compound, system, method, remark, internuclear distance of the nitrogen-silicon bond [Å], nitrogen–molybdenum bond distance to the adsorbate [Å], H···acceptor distance of the hydrogen bond accepted from N [Å]
"Si3N4(0001) (β phase, NH2: 6.0 nm⁻², NH: 6.0 nm⁻²)", "surface N atom (bonded to Si, and to Mo of the adsorbate; accepting an H bond from N; level with the adsorbate-free surface's top heavy atom) beside the adsorbed product of the step N-MoCl4* + N2H4 → N-MoCl3(NHNH2)* + HCl (earlier: MoCl5 binds at N-H and loses Cl as HCl), coverage 0.67 per nm²", r2SCAN+rVV10, the product may have lower forms, 1.73, 1.76, 1.75